We ran r²SCAN+rVV10 on the V$_{\mathrm{Ca}}$[0] defect in NaCaCoH$_6$ (F$\bar{4}$3m, No. 216) (36-site supercell) and found that its total spin magnetic moment of the cell is 2 μ_B and its maximum local spin moment is 0.576 μ_B.